Computed values

compound & space group & case & functional & remark & isotropic ¹⁷⁷Hf hyperfine coupling a [MHz] & axial ¹⁷⁷Hf hyperfine coupling b (A∥ = a + 2b) [MHz] \\
\hline
monoclinic hafnia & P21/c & gold interstitial (Au_i), charge +2, spin 1/2, about Ci symmetry, nucleus: Hf with 7 O at 2.02 to 2.32 Å, 3.32 Å from the atom with the most spin, mean of 2 alike & DFT-HSE06 & hardly checked against measurements for such a metal; this charge is never the stable one; the isotropic part lacks core polarization & -3.38 & -0.11 \\